Cr₄FeKSe₈ [F4̄3m, No. 216] by r²SCAN => heat of formation -0.7 eV per atom
Mn₅O₈ [R3̄m, No. 166], double counting: following, kelvin: 600 by PBEsol+DMFT at 600 K => percentage of magnetic-ion-derived states at the poorer edge of the DMFT gap Eg, reported as 0 if Eg is zero or set by a wide band 54 %
Ca2Co4GaP3 [Amm2] by r²SCAN => highest magnetic moment on any atom 0.56 μB, net magnetization 0.00 T, spin polarization ratio at the Fermi energy (absolute value) 0.0 %, magnetic energy difference ΔE = E_other − EFM (lowest-energy other order) -1 meV per magnetic atom
Rb4CO2(C2O4)2 [P2/m], gap: HSE06, wavelength: 589, thickness: 500 by r2SCAN with independent particles and HSE06's gap, where absorption reaches 1 per μm (remark: by direct transitions alone, 1.48 eV above the indirect gap) => optical absorption edge taken at α = 1 μm⁻¹ 6.14 eV